| crystal | space group | method | ρλ along the worst axis [×10⁻¹⁶ Ω m²] |
|---|---|---|---|
| MgTi4GaN2 | P-6m2, no. 187 | r²SCAN | 37.0 |